{"compound": "Ti₂TaCo₃", "space_group": "P4/mmm", "system": "(101) slab, 8.2 Å thick", "method": "SevenNet-l3i5 (machine-learned potential)", "surface energy σ [J m⁻²]": 1.8}
{"compound": "LaPd₄Sn₂", "space_group": "I4/mcm", "system": "(101) slab, 5.8 Å thick", "method": "DFT (r2SCAN)", "density of electronic states g(E) within roughly 0.2 eV on either side of the Fermi level [states/eV per atom]": 0.675}
{"compound": "NbRhAu", "space_group": "I4mm", "system": "(110) slab, 7.1 Å thick", "method": "HISS", "WF [eV]": 5.0}
{"compound": "A15 Ta3Au", "space_group": "Pm-3n", "system": "Be substituting for Au, 1 in 8", "method": "HSE12", "density of electronic states g(E) within roughly 0.4 eV on either side of the Fermi level [states/eV per atom]": 0.679}
{"compound": "ZrTi2SnS8", "space_group": "P2/m", "method": "N12-SX", "calculated maximum gap around the Fermi energy [eV]": 0.758, "calculated occupied-unoccupied gap [eV]": 0.758}
{"compound": "B19′ TiPd", "system": "(010) slab, 13.6 Å thick", "method": "hybrid DFT (HSE06)", "remark": "doubtful: it includes the strain energy of another functional's geometry", "surface energy σ [J m⁻²]": 1.9}
{"compound": "CoPdNi₂", "space_group": "P3m1", "system": "(112̄0) slab, 7.7 Å thick", "method": "DFT (r2SCAN)", "density of electronic states g(E) within roughly 0.2 eV on either side of the Fermi level [states/eV per atom]": 0.854, "degree of spin polarisation around EF [%]": -66.82, "largest single-site spin moment (m_max) [Bohr magnetons]": 2.218}
{"compound": "TiVGe", "space_group": "I4/mmm", "method": "PET-OMat-S (machine-learned potential)", "G_VRH [GPa]": 57.20, "Young's modulus (Voigt–Reuss–Hill average) [GPa]": 152.0, "c11 [GPa]": 175.6, "c12 [GPa]": 149.4, "c13 [GPa]": 103.4, "c33 [GPa]": 274.9}
{"compound": "Ba₂Sr₃Ca₄", "space_group": "C2/m", "system": "(100) slab, 8.3 Å thick", "method": "hybrid DFT (HSE06)", "calculated band gap [eV]": 0.0}
{"compound": "LaIr4Se8", "space_group": "R-3m", "system": "Cl substituting for Se (site 1 of 2), 1 in 16", "method": "DFT (PBEsol)", "density of electronic states g(E) within roughly 0.4 eV on either side of the Fermi level [states/eV per atom]": 0.306}
{"compound": "lithium yttrium tungstate", "space_group": "P2/c", "system": "lead substituting for lithium (PbLi), 1 out of 4", "method": "DSH", "calculated maximum gap around the Fermi energy [eV]": 3.394, "calculated occupied-unoccupied gap [eV]": 0.197, "total spin magnetic moment of the cell [Bohr magnetons]": 1, "largest single-site spin moment (m_max) [Bohr magnetons]": 0.219}
{"compound": "Ge2Si3C3", "space_group": "Amm2", "system": "neutral Si-on-C antisite (site 2 of 2), 32-atom cell", "method": "GFN1-xTB (tight binding)", "density of electronic states g(E) within roughly 0.4 eV on either side of the Fermi level [states/eV per atom]": 0.112}
{"compound": "Ta₂RuNiSn₂", "space_group": "I4̄2d", "method": "MACE-MPA-0 (machine-learned potential)", "c44 [GPa]": 49.43, "ν_VRH": 0.361, "longitudinal wave speed cL in a polycrystal [km s⁻¹]": 4.819, "transverse sound velocity vt of the polycrystalline aggregate [km s⁻¹]": 2.247, "θD from the mean sound velocity [K]": 283.4}
{"compound": "La₂Rh₂In", "space_group": "P4/mbm", "system": "(100) slab, 3.8 Å thick", "method": "HSE12", "density of electronic states g(E) within roughly 0.2 eV on either side of the Fermi level [states/eV per atom]": 0.564}
{"compound": "ScInMn2O6", "space_group": "R3", "system": "Ga substituting for In, 1 in 4", "method": "DFT (PBEsol)", "ΔE_sub [eV]": -0.4}
{"compound": "Mg₂CuAl", "space_group": "P6₃/mmc", "system": "(0001) slab, 12.6 Å thick", "method": "hybrid DFT (HSE06)", "calculated band gap [eV]": 0.0}